| crystal | symmetry | observed | theory | remark | result |
|---|---|---|---|---|---|
| Sc2NiZnC | P4/mmm | - | DFT (r2SCAN) | - | number of 3d electrons per scandium atom in filled states 2.0; Sc 3d-band center vs. EF (occupied states) -2.23 eV; number of 3d electrons per nickel atom in filled states 8.7; Ni 3d-band center vs. EF (occupied states) -2.52 eV; number of 3d electrons per zinc atom in filled states 9.9; Zn 3d-band center vs. EF (occupied states) -7.41 eV |
| InIrF6 | No. 12 | - | r²SCAN+rVV10 shifted to the HSE06 gap | - | direct absorption edge (α = 1 μm⁻¹) 3.90 eV; calculated onset–gap separation (E_onset − E_gap) 0.35 eV; direct absorption edge (α = 10 μm⁻¹) 4.27 eV; direct contribution to the absorption coefficient at 589 nm 0.00 per μm; ideal PCE at 0.5 μm absorber thickness (direct transitions only) 0.2 % |
| Sc2FeAgC | No. 123 | - | DFT (r2SCAN) | - | DOS(EF) 0.34 per eV per atom |
| LiFeN | No. 62 | - | r²SCAN shifted to the HSE06 gap | - | calculated onset–gap separation (E_onset − E_gap) 0.03 eV; direct absorption edge (α = 10 μm⁻¹) 1.04 eV; direct contribution to the absorption coefficient at 589 nm 21 per μm; ideal PCE at 0.5 μm absorber thickness (direct transitions only) 26.1 % |
| Co3Sn7 | No. 229 | - | DFT (r2SCAN) | - | DOS(EF) 0.32 per eV per atom |
| CsHgVBr6 | No. 5 | - | r²SCAN+U+rVV10 | - | calculated smallest direct band-gap energy Eg,dir 1.42 eV; calculated band gap with SOC 1.35 eV |
| HfIrCu | No. 63 | - | DFT (r2SCAN) | - | ρλ along the worst axis 16.4 ×10⁻¹⁶ Ω m² |
| Hf6CrSb2 | No. 189 | - | DFT (r2SCAN) | - | Cr magnetic moment 2.36 μB |
| Mg2CdZn2Se5 | No. 44 | - | r²SCAN+rVV10 | - | Bader volume averaged over Mg sites 6.7 Å³; Bader volume averaged over Cd sites 21.6 Å³; Bader volume averaged over Zn sites 14.8 Å³; Bader volume averaged over Se sites 37.0 Å³ |
| LaIn2Ge | No. 123 | - | DFT (r2SCAN) | - | DOS(EF) 0.43 per eV per atom |
| Ca2NBr | R-3m | - | DFT (r2SCAN) | - | electron eff. mass (ab plane) 0.59 m_0; electron mass parallel to the c-axis 0.65 m_0 |
| NbCuSi | Pnma | - | DFT (r2SCAN) | - | partial DOS of Nb 4d states at EF per eV and Nb atom 0.24; partial DOS of Cu 3d states at EF per eV and Cu atom 0.034; partial DOS of Si 3p states at EF per eV and Si atom 0.040 |
| C15H13FN2O | P21 | - | r²SCAN+rVV10 | - | number of 2p electrons per carbon atom in filled states 2.7; occupied C 2p band centre relative to the VBM -4.66 eV; number of 1s electrons per hydrogen atom in filled states 0.7; occupied H 1s band centre relative to the VBM -5.80 eV; number of 2p electrons per oxygen atom in filled states 4.7; occupied O 2p band centre relative to the VBM -2.74 eV |
| K3ScU2S6 | No. 12 | - | r²SCAN+rVV10 | - | calculated bandgap 0.0 eV |
| Ba2Mg15Al2 | No. 166 | - | DFT (r2SCAN) | - | Al NQCC (absolute value) 4.43 MHz; highest nuclear quadrupole resonance frequency of aluminum 1.33 MHz |
| Na2CoH5 | No. 123 | - | r²SCAN shifted to the HSE06 gap | - | direct absorption edge (α = 1 μm⁻¹) 3.32 eV; calculated onset–gap separation (E_onset − E_gap) 0.61 eV; direct absorption edge (α = 10 μm⁻¹) 5.75 eV; direct contribution to the absorption coefficient at 589 nm 0.00 per μm; ideal PCE at 0.5 μm absorber thickness (direct transitions only) 2.6 % |
| HgCdSnSe4 | No. 82 | - | r²SCAN+rVV10 | - | number of 5p electrons per tin atom in filled states 2.1; number of 4p electrons per selenium atom in filled states 4.7; occupied Se 4p band centre relative to the VBM -2.16 eV |
| PdPt3Cu2 | No. 70 | - | DFT (r2SCAN) | - | nearest-neighbour Pt–Pt distance 2.67 angstrom; NN Pt–Cu separation 2.70 angstrom; NN Pd–Cu separation 2.71 angstrom |
| KFeVS3 | No. 11 | - | DFT (r2SCAN) | - | electron effective mass me* along the b direction 2.6 m_0; electron mass parallel to the c-axis 6.1 m_0 |
| Bi3SbSe3 | No. 11 | - | r²SCAN+rVV10 | - | Bader volume averaged over Bi sites 26.1 Å³; Bader volume averaged over Sb sites 33.1 Å³; Bader volume averaged over Se sites 36.6 Å³ |
| Mg2Ir3Si | No. 65 | - | DFT (r2SCAN) | - | K0 191 GPa |
| K2LaNpTe4 | P2/m | - | r²SCAN+rVV10 | - | Bader volume averaged over K sites 22.5 Å³; Bader volume averaged over La sites 23.7 Å³; Bader volume averaged over Np sites 24.4 Å³; Bader volume averaged over Te sites 51.9 Å³ |
| MgV4O10 | No. 2 | - | r²SCAN+U | - | spin splitting between the valence band edges 1.54 eV; energy separation between the spin-up and spin-down conduction band minima 0.51 eV |
| C3H11ClNOP | No. 2 | - | r²SCAN+rVV10 | - | effective hole mass along a direction 20 degrees from the crystallographic b axis 11 m_0; hole effective mass mh* at 21° from the (100) normal 23 m_0; effective mass of holes at 7° to the ab-plane normal 36 m_0 |
| YRuAl | Pnma | - | DFT (r2SCAN) | - | interband imaginary permittivity ε″ at 0.5 eV 50; interband imaginary permittivity ε″ at 0.75 eV 40; interband imaginary permittivity ε″ at 1 eV 42; interband imaginary permittivity ε″ at 1.25 eV 40; interband imaginary permittivity ε″ at 1.5 eV 34; interband imaginary permittivity ε″ at 2 eV 24 |
| Hf3Al2 | P42/mnm | - | DFT (r2SCAN) | - | Vzz(Al) 1.28 ×10²¹ V/m²; η of the EFG at Al 0.03; Al NQCC (absolute value) 4.55 MHz; highest nuclear quadrupole resonance frequency of aluminum 1.36 MHz |
| NbW3Te6Se2 | No. 25 | - | r²SCAN+rVV10 | - | average interband dielectric loss factor ε″ over the 800–2500 nm band 1.7 |
| indium(III) selenide | No. 148 | - | r²SCAN+rVV10 | - | electron effective mass for density of states calculations 0.065 m_0; NC (300 K) 4.1e+17 cm⁻³; energy separation to the next conduction band 2.24 eV; valence-band hole effective mass 0.69 m_0; valence-band density-of-states effective mass 3.5 m_0; effective DOS Nv (T = 300 K) 1.7e+20 cm⁻³ |
| nickel tungstate | No. 13 | band gap = 2.97 eV (wolframite) | hybrid DFT (HSE06) | - | calculated bandgap 4.0 eV |
| CuNiTe | No. 216 | - | DFT (r2SCAN) | - | DOS(EF) 0.51 per eV per atom |
| Ba2Au2Sn | No. 71 | - | DFT (r2SCAN) | metallic, and in good metals electrons carry most of the heat | Pugh's ductility index (B/G) 2.38; longitudinal acoustic velocity 2.86 km s⁻¹; transverse sound velocity 1.48 km s⁻¹; average speed of sound 1.66 km s⁻¹; θ_Debye 158 K; minimal lattice thermal conductivity (k_min) 0.33 W/(m K) |
| HfV2Ru5B2 | P4/mbm | - | DFT (r2SCAN) | - | bare plasma frequency ωpl 2.36 eV; vF,rms 3.28 ×10⁵ m/s; resistivity–mean free path product (ρλ) 30.7 ×10⁻¹⁶ Ω m²; lowest plasma frequency ωp 1.37 eV; max. plasma freq. 3.59 eV; resistivity × MFP along the best axis 13.4 ×10⁻¹⁶ Ω m² |